## β-Si3N4(0001) with 6.0 NH2 and 6.0 NH per nm², band of the rock of NH2 bonded to two Si (one mode per cell) at the reacting site after the step N-MoCl4* + NH3 → N-MoCl3(NH2)* + HCl (earlier: MoCl5 binds at N-H and loses Cl as HCl; one surface proton had also moved), 1.5 nm² cell
r2SCAN+rVV10 results
remark: the product may have lower forms
band composition (share of the assigned motion): 75 %

## amorphous Al2O3 surface with 7.2 OH groups per nm², band of the bend of OH bonded to Al (mixed with the antisymmetric Al-O stretch of OH bonded to three Al; the lower in wavenumber of 2 such; one mode per cell), lateral cell size 1.1 nm²
r2SCAN+rVV10 results
remark: one small patch, and a learned potential made the glass; less sure, as it couples to atoms that were held
band composition (share of the assigned motion): 51 %